Computed values

Calculations on LaPt2Si (space group #63) with DFT-r2SCAN yield an E_form of -1.24 eV/atom.